BaSrIn2O5 (Cm) | DFT (LDA) (remark: doubtful: it includes the strain energy of another functional's geometry) | E_mix (ref. Ba₂In₂O₅ and Sr₂In₂O₅, both Ima2) 10.77 meV/atom